Computed values

compound; space group; system; method; calculated smallest direct gap [eV]
SbScSe2Te; -; 2D form; PBE; 0.627
SnPb3O4; I4mm; -; LDA; 1.823